Computed values

* fluorinated monoclinic HfO2(001), with 7.6 bridging F per nm², C atom (bonded to H and 3 F) of intact adsorbed CHF3, coverage 0.95 per nm²: r²SCAN on r²SCAN+rVV10 geometries (remark: one of several forms of this termination; the surface is metastable, as it has a lower form) ground-state Bader charge of C 1.77 e
* α-quartz SiO2(10-10) surface with vicinal silanols at 7.6 per square nanometre, C atom (bonded to 3 H and Ga; one of 3 alike) of intact adsorbed GaMe3, adsorption density 0.76 nm⁻²: r²SCAN on r²SCAN+rVV10 geometries ground-state Bader charge of C -0.42 e, Q_Bader of C (final state, incl. core-hole charge) -1.22 e, number of electrons gained by the adsorbate on core-hole formation from Bader analysis, which overestimates the charge transfer 0.07, peak-to-peak variation of the initial-state carbon 1s shift among like atoms 0.36 eV
* bare (110)-oriented molybdenum surface, C atom (bonded to 3 H and C) of intact adsorbed Si(nPr)(OMe)3, adsorption density 0.65 nm⁻²: r²SCAN on r²SCAN+rVV10 geometries (remark: at best metastable, as a reacted form is lower) ground-state Bader charge of C -0.03 e
* clean silicon (111) surface with its 2×2 adatom–rest-atom reconstruction, C atom (bonded to 2 H, O and C) of intact adsorbed EtOH, adsorption density 0.65 nm⁻²: r²SCAN on r²SCAN+rVV10 geometries (remark: the real surface's full reconstruction is left out; less sure, as electrons probably drifted into a level that the hole pulls down) Q_Bader of C (final state, incl. core-hole charge) -0.66 e, number of electrons gained by the adsorbate on core-hole formation from Bader analysis, which overestimates the charge transfer 0.27
* bare (0001)-oriented cobalt surface, C atom (bonded to 2 H and 2 C; one of 2 alike) of intact adsorbed (benzene)(1,3-cyclohexadiene)ruthenium, adsorption density 1.19 nm⁻²: r²SCAN on r²SCAN+rVV10 geometries (remark: partly dissociated, with a bond stretched by over 18%) ground-state Bader charge of C 0.05 e
* bare (1-102) surface of α-Al2O3, C atom (in C5H7O2; bonded to O and 2 C; one of 2 alike) of reacted acetylacetone (enol) (split into C5H7O2 (on Al) and H (on O)), adsorption density 0.82 nm⁻²: r²SCAN on r²SCAN+rVV10 geometries (remark: other products may be lower; less sure, as electrons probably drifted into a level that the hole pulls down) Q_Bader of C (final state, incl. core-hole charge) -0.39 e, number of electrons gained by the adsorbate on core-hole formation from Bader analysis, which overestimates the charge transfer 0.17
* bare β-Si3N4(10-10), C atom (in C5H7O2; bonded to H and 2 C) of reacted acetylacetone (enol) (split into C5H7O2 (on Si) and H (on N)), coverage 0.76 per nm²: r²SCAN on r²SCAN+rVV10 geometries (remark: other products may be lower; less sure, as electrons probably drifted into a level that the hole pulls down) Q_Bader of C (final state, incl. core-hole charge) -1.25 e, number of electrons gained by the adsorbate on core-hole formation from Bader analysis, which overestimates the charge transfer 0.58
* surface-hydroxylated m-ZrO2(-111) (4.5 OH_br/nm²), C atom (bonded to 3 H and C; one of 4 alike) of intact adsorbed SiH2(NEt2)2, adsorption density 0.75 nm⁻²: r²SCAN on r²SCAN+rVV10 geometries (remark: a bond of the surface opens) ground-state Bader charge of C -0.01 e, Q_Bader of C (final state, incl. core-hole charge) -1.11 e, number of electrons gained by the adsorbate on core-hole formation from Bader analysis, which overestimates the charge transfer 0.14, peak-to-peak variation of the initial-state carbon 1s shift among like atoms 0.27 eV
* 4H-SiC (11-20), clean, surface C atom (bonded to 3 Si, and to C of the adsorbate; level with the adsorbate-free surface's top heavy atom) beside intact adsorbed acetylacetone (enol), adsorption density 0.93 nm⁻²: r²SCAN on r²SCAN+rVV10 geometries (remark: at best metastable, as a reacted form is lower) ground-state Bader charge of C -2.10 e, Q_Bader of C (final state, incl. core-hole charge) -2.00 e
* nickel monosilicide (Pnma, orthorhombic), C_i diffusion, highest-energy TS for 3D migration, C coordination: 3 Si + 3 Ni: r²SCAN q_Bader(C) -2.09 e, C Bader volume 11.2 Å³
* bare (111)-oriented aluminum surface, C atom (in CO; bonded to O, and to Al of the surface; one of 2 alike) of the adsorbed product of the step W(CO)5* → W(CO)4* + CO* (earlier: W(CO)6 dissociates at its bond to CO), adsorption density 0.91 nm⁻²: r²SCAN on r²SCAN+rVV10 geometries (remark: the product may have lower forms) ground-state Bader charge of C 0.65 e, Q_Bader of C (final state, incl. core-hole charge) -0.03 e, number of electrons gained by the adsorbate on core-hole formation from Bader analysis, which overestimates the charge transfer 1.09, peak-to-peak variation of the initial-state carbon 1s shift among like atoms 0.07 eV
* clean Cu2O(111) surface, C atom (bonded to 3 H and Si; one of 3 alike) of intact adsorbed SiMe3(NMe2), adsorption density 0.81 nm⁻²: r²SCAN on r²SCAN+rVV10 geometries (remark: another termination may be more stable; the surface is metastable, as it has a lower form) ground-state Bader charge of C -0.71 e, Q_Bader of C (final state, incl. core-hole charge) -1.45 e, number of electrons gained by the adsorbate on core-hole formation from Bader analysis, which overestimates the charge transfer 0.12, peak-to-peak variation of the initial-state carbon 1s shift among like atoms 0.35 eV